First-principles data

C6H3I2NSe3 in P-1, -1.5% uniaxial strain along [010]; r2SCAN+D3(BJ); lattice constant a: 7.280 Å; lattice constant b: 7.988 Å; lattice constant c: 10.03 Å; density: 3.551 g/cm³; mean distance to the nearest neighbour: 1.484 Å; shortest distance from I to its first shell of neighbours: 2.106 Å
C₂I₄O₂Pt₂ in C2/c, -0.75% biaxial strain parallel to (001); HSE06+D3(BJ); calculated smallest direct gap: 2.633 eV
Cd₈Mg₂S₆TeSe₃ in Pm; SevenNet-l3i5+D3(BJ) (machine-learned potential); volume: 27 Å³ per atom
BiInSe₂ in R3m, under uniaxial strain of +0.5% in the [11̄00] direction; r2SCAN+rVV10; lattice constant c: 23.38 Å; density: 6.832 g/cm³; mean distance to the nearest neighbour: 2.960 Å; shortest distance from Se to its first shell of neighbours: 2.893 Å; longest distance from Se to its first shell of neighbours: 3.030 Å; mean transverse strain: -0.163 %
W₃VSe₅Te₃ in P3m1; HSE12; largest spin moment on one atom: 1.869 μB
tin (Sn) in P4₃2₁2; r²SCAN; shear modulus (Hill average): 26.85 GPa; Young's modulus (Hill average): 64.90 GPa; elastic constant C11: 92.62 GPa; elastic constant C12: 15.26 GPa; elastic constant C13: 19.12 GPa [observed: Sn (I41/amd): Young's modulus 50 GPa (293 K, annealed); Sn (β, I41/amd): shear modulus 18 GPa]
BaCu2BiSb in Pmmn; r²SCAN; energy of formation: -0.5 eV per atom
Ge2Cd2STe3 in P4/mmm; r²SCAN; energy of formation: -0.2 eV per atom
Ga₂Zr₂Fe in P4/mbm; MS-PBEl; volume: 18 Å³ per atom
Hf4NbN4 in I4/m; HSE06; elastic constant C33: 507.8 GPa; elastic constant C44: 141.0 GPa; Poisson's ratio (Hill average): 0.240; longitudinal speed of sound in a polycrystal: 6.114 km/s; transverse speed of sound in a polycrystal: 3.575 km/s; elastic Debye temperature: 508.6 K
ZrCu4Cd in F-43m; PBEsol; lowest optical phonon at the zone centre (negative if imaginary): 113.4 cm⁻¹
NiCdF6 in R-3, -2% uniaxial strain along [0001]; MN12-SX; calculated smallest direct gap: 4.365 eV
Re₃W₂S₆Se₄ in Cm, P = 8 GPa; HLE17; density of states within about 0.4 eV of the Fermi level: 0.347 states/eV per atom
GaAlZn₂Rh₈Sc₄ in I4/mmm; PBEsol; volume: 15 Å³ per atom
PdCo₃Fe in P1̄, +1.5% axial strain along [010] at fixed cross-section; PBEsol; density of states within about 0.4 eV of the Fermi level: 1.056 states/eV per atom; spin polarisation near the Fermi level: -59.34 %; largest spin moment on one atom: 2.720 μB; energy relative to the unstrained cell: 2.891 meV/atom; uniaxial stress, positive in tension: 5.118 GPa
IrSbP in P2₁/c, +1.6% biaxial strain parallel to (001); mBJ; calculated band gap: 1.2 eV
HfSn2PtS8 in P3m1, +1.2% biaxial strain in the (0001) plane; TM; median energy of the optical transitions: 4.346 eV
La2Te2S in R-3m; HSE06+D3; calculated band gap: 1.7 eV
Pt₅Co₆Ti in Cmmm; PBEsol; volume: 13 Å³ per atom
NiCo₂Fe₅ in Cmm2, under uniaxial strain of -2% in the [100] direction; r²SCAN; net moment: 2.2 μB per atom
Mo₃SnSe₂Te₆ in P3m1; rev-vdW-DF2; density of states within about 0.4 eV of the Fermi level: 0.278 states/eV per atom
InCd₂LiSe₄ in I4̄2m, ε_biax = +3% in the (001) plane, all other strains zero; HSE06; calculated smallest direct gap: 1.919 eV; hole mass (harmonic mean over directions): 0.440 m_e; energy relative to the unstrained cell: 12.12 meV/atom; mean in-plane stress, positive in tension: 2.236 GPa
NiCo₂Mo₃ in P6̄m2, cell parameters taken from Mo₃Ru₂Ni; vdW-DF-C09; density of states within about 0.2 eV of the Fermi level: 1.147 states/eV per atom; spin polarisation near the Fermi level: -8.54 %; largest spin moment on one atom: 0.595 μB
Sn₂GeSi in R3̄m, +2.4% biaxial strain parallel to (112̄0); SCAN+rVV10; density of states within about 0.2 eV of the Fermi level: 0.130 states/eV per atom